DFT results

bare amorphous Al2O3, Al atom (in C2H6Al; bonded to 2 C, and to 2 O of the surface) of reacted AlMe2Cl (split into C2H6Al (on Al and O) and Cl (on Al)), coverage 0.90 per nm²
functional: HSE06 ΔSCF on r²SCAN+rVV10 geometries
remark: its lab check passed, but had no case like this; one small patch, and a learned potential made the glass; its calibration, in a metal, may not carry over; other products may be lower
aluminum 2p3/2 ionisation energy referred to the adsorbate-free surface's vacuum level after calibration against a single measured line: 79.98 eV